Within PBE, W2MoCrC4 (space group Pmm2) (-1.5% biaxial strain in the (001) plane) is found to have a density of states within about 0.2 eV of the Fermi level of 0.211 states/eV per atom.

tantalum mononitride (space group No. 189) was studied in LDA, where its density of states within about 0.2 eV of the Fermi level equals 0.102 states/eV per atom.

IrCo3 (space group No. 187) (+2% biaxial strain in the (0001) plane, other dimensions held) was studied in PBE, where its density of states within about 0.2 eV of the Fermi level equals 1.222 states/eV per atom, its mean Fermi velocity equals 2.644 10⁵ m/s, its spin polarisation near the Fermi level equals -11.18 % and its largest spin moment on one atom equals 1.774 μB.

Al2Ru (space group No. 225) was studied in PBE, where its density of states within about 0.2 eV of the Fermi level equals 0.431 states/eV per atom, its mean Fermi velocity equals 7.407 10⁵ m/s, its shear modulus (Hill average) equals 40.60 GPa, its Young's modulus (Hill average) equals 109.9 GPa, its elastic constant C11 equals 179.1 GPa and its elastic constant C12 equals 97.28 GPa.

Within r2SCAN, In2PSb (space group No. 160) (at 2 GPa) is found to have a density of states within about 0.2 eV of the Fermi level of 0.020 states/eV per atom.

Within revTPSS, HgBa2CuO4 (space group No. 123) is found to have a density of states within about 0.2 eV of the Fermi level of 0.088 states/eV per atom.

Within PBE+U, PbCo2ZrO6 (space group No. 123) is found to have a density of states within about 0.2 eV of the Fermi level of 0.124 states/eV per atom and a spin polarisation near the Fermi level of 92.62 %.

ThAu (space group No. 63) (+1.5% biaxial strain in the (001) plane) was studied in PBEsol, where its density of states within about 0.2 eV of the Fermi level equals 1.060 states/eV per atom, its mean Fermi velocity equals 3.364 10⁵ m/s, its energy relative to the unstrained cell equals 3.853 meV/atom and its mean in-plane stress, positive in tension equals 1.601 GPa.

Within PBE, Ag2Ni3Sn2 (space group No. 12) (-1.5% uniaxial strain along [010]) is found to have a density of states within about 0.2 eV of the Fermi level of 0.625 states/eV per atom, an energy relative to the unstrained cell of 0.759 meV/atom and a uniaxial stress, positive in tension of -0.983 GPa.

Within LAK, WAsBr (space group No. 187) (at 6 GPa) is found to have a density of states within about 0.2 eV of the Fermi level of 0.636 states/eV per atom.

Within r2SCAN, Pt4GeV (space group P-6m2) (+1.2% biaxial strain in the (0001) plane) (remark: doubtful: the average over energy may be far from the value at the Fermi level itself, and can even change the other way) is found to have a density of states within about 0.2 eV of the Fermi level of 0.800 states/eV per atom.

Within PBE, FeCoPd2 (space group Fm-3m) is found to have a density of states within about 0.2 eV of the Fermi level of 1.441 states/eV per atom, a mean Fermi velocity of 2.276 10⁵ m/s, a spin polarisation near the Fermi level of -86.49 % and a largest spin moment on one atom of 3.070 μB.

Within r²SCAN+D3(BJ), AuBiH4 (space group No. 65) (at 4.5 GPa) (remark: doubtful: the k-mesh, or the interpolation on it, may be too coarse) is found to have a density of states within about 0.2 eV of the Fermi level of 0.199 states/eV per atom.

Within PBEsol, Sn2Si3C4Ge (space group Cm) (remark: doubtful: it relaxed to a cell whose proportions differ from the given one's by over 8%) is found to have a density of states within about 0.2 eV of the Fermi level of 0.116 states/eV per atom.

Within LDA, WPtS2Se2 (space group No. 10) is found to have a density of states within about 0.2 eV of the Fermi level of 0.551 states/eV per atom.

TiMoGeSi3 (space group Amm2) was studied in r2SCAN, where its density of states within about 0.2 eV of the Fermi level equals 0.387 states/eV per atom.